Simulation summary

According to MACE-MPA-0 (machine-learned potential), ordered RhAl0.5In0.5 (No. 166) ((4,4) superlattice) has a ΔE_f of -0.73 eV per atom.
At the PBEsol level, ordered VCuAl0.5In0.5 (No. 129) ((2,2) superlattice) shows a ΔE_f of -0.09 eV per atom.
At the PBEsol level, Sr4RhAu (No. 123) ((1,1) superlattice) shows a ΔE_f of -0.32 eV per atom.
At the MACE-MPA-0 (machine-learned potential) level, Pt6AgAu (No. 123) ((1,1) superlattice) shows a ΔE_f of 0.06 eV per atom.
At the MS2 level, TaMoN (No. 129) (remark: doubtful: it includes the strain energy of another functional's geometry) shows a ΔE_f of -0.80 eV per atom.
At the HSE06 level, Y2CuAgO4 (No. 164) ((2,2) superlattice) shows a ΔE_f of -2.51 eV per atom.
According to PET-OMAD-S (machine-learned potential), Zr4C (Pm-3m) has a ΔE_f of -0.31 eV per atom.
According to rSCAN, NbMoSe4 (No. 160) ((1,1) superlattice) (remark: doubtful: it includes the strain energy of another functional's geometry) has a ΔE_f of -0.86 eV per atom.
According to r²SCAN, Y4O (No. 15) has a ΔE_f of -1.23 eV per atom.
At the RPA@r2SCAN level, titanium monoboride (No. 63) shows a ΔE_f of -0.84 eV per atom. As measured, TiB (Pnma) has a formation enthalpy of -160 kJ/mol (298 K).
According to PET-OMat-S (machine-learned potential), Cu2GeSSe2 (No. 36) has a ΔE_f of -0.25 eV per atom.
According to LDA, SrNiRuSiGe (No. 44) ((1,1) superlattice) (remark: doubtful: it includes the strain energy of another functional's geometry) has a ΔE_f of -0.60 eV per atom.
At the r²SCAN level, La2Lu2SiGeO (No. 107) ((1,1) superlattice) shows a ΔE_f of -1.53 eV per atom.
According to HSE06, Ta2V (P4/mmm) has a ΔE_f of 0.02 eV per atom.
At the PBEsol level, Ag3Au3Sn2 (No. 31) ((2,2) superlattice) shows a ΔE_f of -0.05 eV per atom.
According to OFR2, YScAu2Cd2 (No. 123) ((1,1) superlattice) has a ΔE_f of -0.55 eV per atom.
According to LDA, VPd2 (No. 71) (remark: doubtful: it includes the strain energy of another functional's geometry) has a ΔE_f of -0.30 eV per atom.
According to r²SCAN, KNaTe (No. 129) has a ΔE_f of -1.21 eV per atom.
According to r²SCAN, MgTaPtAu (P4/mmm) (2 + 2 superlattice) has a ΔE_f of -0.53 eV per atom.
According to rev-vdW-DF2, ZrTaSeTe3 (No. 156) has a ΔE_f of -0.71 eV per atom.
According to HSE06, VAgAu (No. 8) ((1,1) superlattice) (remark: doubtful: it includes the strain energy of another functional's geometry) has a ΔE_f of 0.16 eV per atom.
According to r2SCAN+rVV10, CoNiIr4Si4 (No. 164) ((2,2) superlattice) has a ΔE_f of -0.58 eV per atom.
According to AM05, Ti2Mn (No. 139) (remark: doubtful: it includes the strain energy of another functional's geometry) has a ΔE_f of -0.17 eV per atom.
At the PBEsol level, Ti6GeSb (No. 12) ((2,2) superlattice) shows a ΔE_f of -0.44 eV per atom.